Relaxed structures from a DFT study of interstitial Cu at the perfect screw dislocation in GaAs (F-43m)

They can include metastable forms and reference structures, such as a clean host or a free molecule. Learned potentials proposed many of the starting structures, and made any amorphous part.

The defect in the dipole's cell (As288CuGa288, charge +1), relaxed in r2SCAN:
577
Lattice="21.2493 -19.6576 2.0034 20.655 19.6576 -2.0062 0 0 16.0337" pbc="T T T"
Ga 30.103 10.243 -0.974
As 27.772 9.478 -0.755
Ga 13.838 6.884 -0.677
As 13.843 9.339 -0.747
As 25.457 6.191 -0.565
Ga 16.155 10.174 -0.598
Ga 23.12 10.264 -0.567
As 16.155 12.629 -0.564
Ga 25.428 13.562 -0.592
As 18.509 6.122 -0.505
Ga 20.817 6.966 -0.488
As 20.809 9.421 -0.53
As 23.114 12.72 -0.507
Ga 18.463 13.472 -0.475
Ga 18.538 3.671 -0.361
As 18.441 15.926 -0.329
Ga 20.74 16.782 -0.297
Ga 40.734 0.398 0.024
As 20.664 19.231 -0.032
Ga 5.791 0.483 0.111
Ga 30.023 0.583 0.121
As 25.71 -3.653 0.389
Ga 14.125 -2.955 0.382
As 5.688 2.922 0.385
Ga 28.029 -2.821 0.482
Ga 35.991 3.588 0.462
As 33.619 2.661 0.561
Ga 8.004 3.693 0.621
As 11.856 -3.881 0.693
As 8.009 6.159 0.734
As 30.404 -6.951 0.837
Ga 11.813 -6.295 0.772
Ga 31.272 6.967 0.883
As 10.335 9.396 0.983
As 31.289 9.42 0.979
As 9.46 -6.963 1.119
Ga 10.329 6.935 1.063
Ga 32.71 -6.147 1.194
As 28.93 6.269 1.214
Ga 12.665 10.17 1.207
As 32.692 -3.654 1.28
As 12.727 2.781 1.33
Ga 28.918 3.851 1.276
Ga 26.61 10.289 1.293
As 15.017 6.087 1.373
Ga 24.293 7.005 1.449
As 17.324 9.376 1.424
As 24.293 9.459 1.421
As 26.615 12.747 1.364
Ga 14.981 13.444 1.425
Ga 7.042 -2.765 1.527
Ga 15.03 3.63 1.52
As 21.987 6.157 1.525
Ga 17.33 6.92 1.475
Ga 19.635 10.216 1.475
As 19.626 12.671 1.524
Ga 21.934 13.515 1.522
As 4.74 -3.637 1.585
Ga 35.031 -2.935 1.575
Cu 31.582 1.678 1.625
As 26.645 2.923 1.576
As 10.714 -0.568 1.659
As 19.709 2.85 1.681
Ga 22.008 3.703 1.665
As 21.901 15.967 1.679
As 34.881 -0.486 1.881
Ga 12.948 0.367 1.918
Ga 26.599 0.467 1.884
As 17.507 -0.454 2.024
As 24.346 -0.397 1.98
Ga 2.286 0.439 2.003
Ga 19.798 0.403 1.97
Ga 37.216 0.355 2.004
As 6.959 -0.332 2.095
As 20.005 -16.81 2.294
Ga 22.31 -15.953 2.308
As 22.201 -3.693 2.289
Ga 17.574 -2.905 2.275
Ga 24.502 -2.84 2.325
As 22.283 -13.5 2.445
As 19.923 -6.992 2.442
Ga 22.234 -6.148 2.446
As 15.273 -3.753 2.403
As 37.168 2.795 2.41
Ga 4.534 3.729 2.407
Ga 17.62 -12.755 2.491
Ga 24.596 -12.664 2.518
As 17.614 -10.294 2.542
As 24.593 -10.205 2.548
Ga 19.931 -9.45 2.492
Ga 15.283 -6.205 2.538
As 15.29 -13.601 2.59
As 26.912 -6.907 2.608
As 29.272 -3.635 2.619
Ga 10.614 -2.913 2.612
Ga 26.907 -9.365 2.681
As 9.176 3.011 2.722
Ga 12.967 -9.474 2.757
As 12.971 -7.026 2.773
Ga 29.245 -6.112 2.788
As 32.465 6.165 2.838
Ga 32.436 3.743 2.887
Ga 30.107 10.255 3.039
Ga 9.078 0.607 3.068
As 11.523 6.104 3.136
As 33.919 -7.034 3.192
Ga 8.288 -6.095 3.188
Ga 29.972 0.654 3.185
Ga 11.525 3.637 3.23
As 30.066 3.097 3.306
Ga 13.84 6.913 3.334
Ga 27.766 7.024 3.277
As 13.832 9.374 3.262
As 27.779 9.475 3.271
As 8.316 -3.626 3.362
Ga 31.565 -2.923 3.357
Ga 16.151 10.186 3.409
Ga 23.117 10.256 3.442
As 16.145 12.643 3.442
Ga 25.425 13.553 3.408
As 18.502 6.111 3.502
As 25.458 6.197 3.45
Ga 20.811 6.958 3.519
As 20.806 9.413 3.477
As 23.112 12.71 3.499
Ga 18.457 13.48 3.535
As 36.222 -3.757 3.56
Ga 3.545 -2.832 3.647
As 16.218 2.808 3.584
Ga 18.527 3.656 3.649
Ga 25.474 3.747 3.571
Ga 38.525 -2.912 3.693
As 23.18 2.89 3.689
As 18.429 15.935 3.683
Ga 20.73 16.79 3.715
As 38.458 -0.461 3.945
As 27.856 -0.357 3.877
As 3.388 -0.394 3.989
As 20.964 -0.424 3.997
Ga 16.267 0.37 3.967
Ga 23.239 0.442 3.967
Ga 33.901 0.376 4.04
Ga 40.751 0.4 3.998
As 20.64 19.239 3.991
As 13.94 -0.484 4.069
Ga 5.656 0.439 4.074
As 23.48 -16.772 4.287
Ga 18.828 -16 4.329
As 18.741 -3.727 4.293
Ga 21.04 -2.873 4.264
Ga 18.765 -6.181 4.44
As 25.691 -3.641 4.397
Ga 14.081 -2.927 4.388
As 31.683 -0.58 4.393
As 5.709 2.907 4.395
As 18.797 -13.545 4.474
As 25.761 -13.475 4.528
Ga 21.113 -12.699 4.457
As 21.104 -10.243 4.498
Ga 23.42 -9.403 4.535
As 16.455 -7.021 4.528
As 23.412 -6.944 4.476
Ga 28.003 -2.808 4.469
Ga 35.997 3.644 4.472
Ga 14.158 -12.754 4.645
Ga 16.461 -9.474 4.564
Ga 25.727 -6.105 4.567
Ga 28.075 -12.658 4.7
As 14.146 -10.305 4.712
As 28.076 -10.205 4.707
As 11.746 -3.662 4.679
As 33.694 2.786 4.677
Ga 7.998 3.83 4.681
Ga 11.76 -6.145 4.773
As 7.987 6.252 4.758
Ga 30.403 -9.432 4.937
As 30.414 -6.975 4.854
Ga 31.271 6.965 4.93
As 10.339 9.406 4.994
As 31.284 9.418 4.99
As 9.451 -6.941 5.136
Ga 10.334 6.949 5.07
Ga 32.766 -6.305 5.194
Ga 12.667 10.174 5.248
As 32.809 -3.885 5.274
As 28.947 6.194 5.251
Ga 26.597 10.297 5.301
As 12.72 2.732 5.368
As 15.011 6.069 5.377
As 17.323 9.372 5.426
As 24.288 9.454 5.432
As 26.598 12.746 5.376
Ga 14.983 13.441 5.445
Ga 7.061 -2.808 5.501
Ga 15.027 3.605 5.535
Ga 28.895 3.748 5.464
As 21.981 6.158 5.533
Ga 17.325 6.913 5.482
Ga 24.287 7 5.464
Ga 19.635 10.215 5.48
As 19.63 12.672 5.527
Ga 21.941 13.52 5.526
As 4.747 -3.653 5.584
Ga 35.08 -2.955 5.58
As 26.61 2.923 5.602
Ga 9.043 0.554 5.673
As 19.708 2.849 5.686
Ga 22.006 3.706 5.671
As 21.913 15.975 5.679
As 35.143 -0.5 5.919
Ga 19.782 0.401 5.947
Ga 26.728 0.485 5.89
As 17.501 -0.462 5.971
As 6.834 -0.389 6.025
As 24.432 -0.384 5.989
Ga 2.28 0.439 6.047
Ga 37.389 0.376 6.014
Ga 12.854 0.327 6.133
As 20.006 -16.811 6.297
Ga 22.31 -15.96 6.31
As 22.21 -3.684 6.305
Ga 17.564 -2.909 6.269
Ga 24.511 -2.828 6.348
As 15.265 -3.761 6.383
As 37.201 2.81 6.398
Ga 4.531 3.728 6.388
As 22.285 -13.506 6.45
Ga 17.635 -12.73 6.505
Ga 24.597 -12.666 6.526
Ga 19.939 -9.437 6.504
As 19.929 -6.982 6.456
Ga 15.28 -6.214 6.533
Ga 22.241 -6.14 6.459
As 15.317 -13.561 6.617
As 17.625 -10.275 6.556
As 24.588 -10.211 6.555
As 26.9 -6.934 6.61
As 29.229 -3.665 6.603
Ga 12.963 -9.477 6.735
Ga 26.907 -9.393 6.683
As 12.961 -7.025 6.72
As 9.17 2.866 6.655
Ga 29.221 -6.127 6.785
Ga 10.612 -3.015 6.826
Ga 32.433 3.658 6.811
As 32.459 6.117 6.858
As 31.666 -0.61 6.96
As 10.699 -0.59 7.083
As 11.507 6.097 7.139
Ga 30.101 10.246 7.052
Ga 8.267 -6.103 7.21
Ga 31.571 -3.041 7.172
Ga 11.479 3.635 7.205
As 33.917 -7.031 7.261
Ga 13.838 6.883 7.339
Ga 27.754 7.04 7.269
As 13.843 9.336 7.268
As 27.769 9.482 7.268
As 8.273 -3.648 7.402
As 30.131 2.87 7.359
Ga 16.156 10.172 7.416
As 16.156 12.627 7.448
Ga 25.427 13.564 7.424
As 18.508 6.122 7.512
As 25.456 6.187 7.459
Ga 20.816 6.966 7.53
As 20.808 9.421 7.487
Ga 23.119 10.265 7.451
As 23.113 12.721 7.51
Ga 18.464 13.472 7.541
As 36.221 -3.761 7.593
Ga 3.562 -2.823 7.648
As 16.241 2.814 7.6
Ga 25.46 3.734 7.62
Ga 38.52 -2.911 7.715
As 23.163 2.887 7.699
Ga 18.537 3.67 7.656
As 18.443 15.927 7.687
Ga 20.742 16.783 7.719
Ga 33.823 0.326 7.858
Ga 23.225 0.438 7.948
As 38.46 -0.463 8.012
As 3.487 -0.38 8.002
As 20.933 -0.421 7.993
As 27.786 -0.394 7.971
Ga 16.432 0.379 7.972
Ga 40.74 0.402 8.038
As 20.667 19.232 7.983
As 14.191 -0.506 8.057
Ga 5.791 0.483 8.127
As 23.473 -16.768 8.299
Ga 18.844 -15.987 8.34
As 18.724 -3.721 8.299
Ga 21.024 -2.87 8.269
Ga 29.991 0.55 8.334
Ga 18.754 -6.176 8.448
As 25.698 -3.662 8.408
Ga 14.126 -2.955 8.399
As 5.686 2.922 8.402
As 18.81 -13.537 8.482
As 25.763 -13.475 8.54
Ga 21.121 -12.696 8.464
As 21.109 -10.242 8.506
Ga 23.422 -9.405 8.545
As 16.442 -7.014 8.538
As 23.411 -6.95 8.486
Ga 28.009 -2.82 8.495
Ga 35.985 3.612 8.455
Ga 16.45 -9.469 8.575
Ga 25.725 -6.117 8.575
As 33.678 2.731 8.628
Ga 8.003 3.692 8.638
Ga 14.133 -12.739 8.66
Ga 28.071 -12.637 8.744
As 14.126 -10.279 8.723
As 28.075 -10.188 8.732
As 11.856 -3.881 8.71
Ga 11.813 -6.295 8.79
As 8.008 6.158 8.751
Ga 30.409 -9.422 8.948
As 30.406 -6.957 8.857
Ga 31.28 6.967 8.928
As 10.335 9.393 9.001
As 31.29 9.421 9.001
As 9.459 -6.96 9.138
Ga 10.329 6.933 9.081
Ga 32.718 -6.172 9.213
As 28.936 6.26 9.238
Ga 12.667 10.16 9.226
As 32.713 -3.691 9.302
As 12.727 2.782 9.347
Ga 28.942 3.839 9.325
Ga 26.606 10.296 9.312
As 15.016 6.088 9.391
As 17.323 9.376 9.44
As 24.291 9.46 9.439
As 26.613 12.753 9.381
Ga 14.985 13.434 9.439
Ga 7.041 -2.765 9.544
Ga 15.03 3.631 9.537
As 21.985 6.157 9.543
Ga 17.329 6.92 9.492
Ga 24.291 7.006 9.47
Ga 19.634 10.217 9.491
As 19.625 12.671 9.541
Ga 21.933 13.516 9.539
As 4.74 -3.635 9.601
Ga 35.042 -2.937 9.59
As 26.658 2.908 9.6
As 10.714 -0.568 9.676
As 19.705 2.849 9.699
Ga 22.002 3.702 9.686
As 21.9 15.968 9.696
As 34.916 -0.49 9.905
Ga 12.948 0.367 9.935
Ga 26.605 0.439 9.921
As 17.508 -0.454 10.043
As 24.342 -0.398 10.003
Ga 2.288 0.439 10.019
Ga 19.8 0.403 9.991
Ga 37.236 0.373 10.016
As 6.959 -0.331 10.112
As 20.011 -16.807 10.311
Ga 22.313 -15.952 10.325
As 22.197 -3.694 10.306
Ga 17.574 -2.904 10.293
Ga 24.496 -2.84 10.345
As 15.273 -3.752 10.421
As 37.174 2.812 10.406
Ga 4.533 3.73 10.425
As 22.284 -13.499 10.461
Ga 17.629 -12.741 10.509
Ga 24.596 -12.664 10.535
Ga 19.935 -9.444 10.509
As 19.923 -6.989 10.459
Ga 22.233 -6.147 10.464
As 15.311 -13.582 10.609
As 17.621 -10.284 10.56
As 24.593 -10.206 10.564
As 26.91 -6.911 10.623
Ga 15.283 -6.204 10.556
As 29.267 -3.638 10.626
Ga 10.614 -2.912 10.629
Ga 26.906 -9.367 10.697
As 9.175 3.011 10.739
Ga 12.966 -9.471 10.778
As 12.971 -7.024 10.791
Ga 29.24 -6.109 10.801
Ga 32.476 3.647 10.754
Ga 30.026 0.607 10.921
As 32.476 6.109 10.851
Ga 9.077 0.607 11.085
Ga 30.109 10.258 11.057
As 33.923 -7.048 11.213
Ga 8.288 -6.093 11.207
Ga 11.524 3.637 11.247
As 11.522 6.104 11.153
Ga 31.573 -2.944 11.349
As 30.131 3.011 11.271
Ga 27.767 7.032 11.286
As 13.832 9.373 11.284
As 27.778 9.482 11.285
As 8.316 -3.624 11.38
Ga 13.84 6.912 11.353
Ga 16.151 10.184 11.427
Ga 25.423 13.555 11.426
As 18.5 6.112 11.52
As 25.461 6.194 11.465
Ga 20.809 6.959 11.536
As 20.805 9.414 11.494
Ga 23.116 10.258 11.458
As 16.145 12.641 11.461
As 23.111 12.712 11.516
As 36.231 -3.77 11.571
As 16.216 2.808 11.602
Ga 25.475 3.74 11.579
Ga 18.456 13.48 11.552
Ga 38.528 -2.911 11.709
Ga 3.545 -2.831 11.665
As 23.179 2.889 11.706
Ga 18.524 3.657 11.667
As 18.428 15.935 11.701
Ga 20.729 16.79 11.734
As 27.917 -0.337 11.899
As 38.467 -0.458 11.958
As 3.387 -0.393 12.007
As 20.969 -0.423 12.02
Ga 16.266 0.37 11.984
Ga 23.246 0.441 11.991
Ga 33.917 0.361 12.04
Ga 40.757 0.401 12.015
As 20.639 19.238 12.011
As 13.939 -0.484 12.086
Ga 5.655 0.44 12.092
As 23.479 -16.771 12.307
Ga 18.831 -15.998 12.346
As 18.742 -3.727 12.311
Ga 21.041 -2.873 12.283
As 31.69 -0.596 12.258
As 25.694 -3.642 12.408
Ga 14.081 -2.927 12.406
As 5.709 2.907 12.412
As 18.802 -13.542 12.491
As 25.76 -13.475 12.546
Ga 21.115 -12.697 12.474
As 21.106 -10.241 12.515
As 16.456 -7.021 12.545
As 23.412 -6.943 12.492
Ga 18.765 -6.18 12.458
Ga 27.995 -2.776 12.463
Ga 35.986 3.635 12.47
Ga 16.46 -9.474 12.581
Ga 23.421 -9.402 12.552
Ga 25.726 -6.103 12.582
As 33.685 2.777 12.641
Ga 14.147 -12.757 12.657
Ga 28.074 -12.659 12.717
As 14.147 -10.307 12.729
As 28.075 -10.207 12.724
As 11.747 -3.661 12.696
Ga 7.998 3.831 12.698
Ga 11.761 -6.144 12.791
As 7.987 6.252 12.775
As 30.41 -6.976 12.868
Ga 31.282 6.951 12.917
Ga 30.401 -9.432 12.953
As 10.338 9.408 13.01
As 31.288 9.408 13.001
Ga 10.333 6.95 13.087
As 9.451 -6.939 13.154
Ga 32.763 -6.314 13.209
As 28.953 6.197 13.247
As 32.806 -3.9 13.28
Ga 28.923 3.745 13.324
Ga 12.664 10.177 13.269
Ga 26.597 10.298 13.316
As 12.72 2.732 13.386
As 15.011 6.07 13.395
As 17.322 9.372 13.445
As 24.288 9.455 13.447
As 26.598 12.747 13.392
Ga 7.061 -2.807 13.518
As 21.981 6.159 13.549
Ga 17.325 6.914 13.5
Ga 24.287 7.001 13.473
Ga 19.635 10.216 13.498
As 19.63 12.672 13.545
Ga 14.981 13.438 13.465
Ga 21.94 13.52 13.544
As 4.746 -3.651 13.601
Ga 35.08 -2.985 13.586
As 26.632 2.93 13.601
Ga 15.027 3.606 13.554
Ga 9.042 0.554 13.69
As 19.707 2.85 13.702
Ga 22.006 3.707 13.685
As 21.913 15.975 13.697
As 35.161 -0.537 13.904
Ga 26.761 0.491 13.882
As 17.501 -0.462 13.988
As 6.833 -0.388 14.042
As 24.457 -0.378 14.012
Ga 19.781 0.401 13.964
Ga 37.392 0.367 14.027
Ga 12.853 0.327 14.15
Ga 2.279 0.439 14.067
As 20.002 -16.81 14.317
Ga 22.307 -15.96 14.33
As 22.216 -3.681 14.322
Ga 17.564 -2.909 14.287
As 15.265 -3.761 14.401
Ga 24.519 -2.823 14.359
As 37.178 2.801 14.412
Ga 4.531 3.728 14.406
As 22.285 -13.506 14.468
Ga 17.633 -12.732 14.519
Ga 24.597 -12.665 14.544
Ga 19.94 -9.437 14.52
As 19.931 -6.981 14.473
Ga 22.243 -6.138 14.475
As 15.318 -13.567 14.626
As 17.626 -10.276 14.573
As 24.588 -10.211 14.572
As 26.899 -6.934 14.624
Ga 15.28 -6.214 14.55
As 29.22 -3.662 14.604
Ga 12.963 -9.478 14.749
Ga 26.906 -9.392 14.699
As 12.962 -7.025 14.737
As 9.17 2.867 14.671
Ga 29.218 -6.122 14.798
Ga 10.612 -3.014 14.843
As 31.666 -0.61 14.81
Ga 32.431 3.65 14.754
As 32.461 6.11 14.86
As 10.698 -0.59 15.101
Ga 8.267 -6.102 15.226
Ga 31.557 -3.029 15.155
Ga 11.479 3.636 15.222
As 11.507 6.098 15.156
As 33.912 -7.027 15.283
As 30.103 2.927 15.308
Ga 27.758 7.036 15.264
As 8.273 -3.647 15.419
As 36.214 -3.766 15.614
As 16.241 2.814 15.617
Ga 25.467 3.74 15.608
Ga 38.514 -2.916 15.733
Ga 3.561 -2.824 15.666
As 23.17 2.89 15.71
Ga 33.816 0.272 15.809
As 38.452 -0.467 16.033
As 3.487 -0.381 16.02
As 20.937 -0.42 16.008
As 27.821 -0.384 16.007
Ga 16.43 0.379 15.988
Ga 23.229 0.44 15.956
As 14.19 -0.506 16.074
As 23.472 -16.769 16.318
As 18.727 -3.721 16.316
Ga 21.028 -2.869 16.284
Ga 18.831 -15.992 16.361
As 18.805 -13.541 16.498
Ga 21.119 -12.698 16.481
As 21.108 -10.243 16.523
As 23.415 -6.947 16.503
Ga 18.755 -6.176 16.465
As 25.763 -13.474 16.557
Ga 16.45 -9.471 16.59
Ga 23.423 -9.403 16.562
As 16.443 -7.015 16.555
Ga 25.731 -6.112 16.59
Ga 14.132 -12.743 16.663
As 14.127 -10.283 16.737
As 28.076 -10.185 16.749
Ga 28.071 -12.635 16.761
Ga 30.41 -9.418 16.965
